Simulation summary

| crystal | symmetry | theory | E(VB) − E(VB−1) [eV] |
|---|---|---|---|
| Ba₂MgTe₃O₁₂ | R-3m, rhombohedral | r2SCAN meta-GGA | 0.00 |